Calculated properties

1. tetragonal Al2Mn (I4/mmm, No. 139): r²SCAN volumetric mass density 4.27 g/cc, cohesive energy E_c 3.69 eV per atom
2. orthorhombic V3CaO5 (Cmcm, No. 63): HSE volumetric mass density 4.85 g/cc, decomposition energy ΔE_d (compound minus competing phases) 42 meV atom⁻¹